{"compound": "Mo₂CaO₅", "space_group": "P2₁/m", "system": "+3% biaxial strain parallel to (100)", "method": "PET-MAD-S 1.6 (machine-learned potential)", "lowest ω_opt(Γ) (< 0 if imaginary) [cm^-1]": 94.94}
{"compound": "Ca₂PF", "space_group": "Pmmn", "system": "+3% biaxial strain parallel to (001)", "method": "MACE-MPA-0 (machine-learned potential)", "strain energy per atom [meV per atom]": 10.94, "average in-plane stress (σxx + σyy)/2 (tensile > 0) [GPa]": 2.640}
{"compound": "Sn₂ZnCuSb₄", "space_group": "I4̄", "system": "under 4.5 GPa pressure", "method": "DFT-HSE06", "cell volume per atom [Å³ per atom]": 28}
{"compound": "CaSiTeO₆", "space_group": "P6̄c2", "method": "DFT-r2SCAN", "conduction-band effective mass [m0]": 0.58}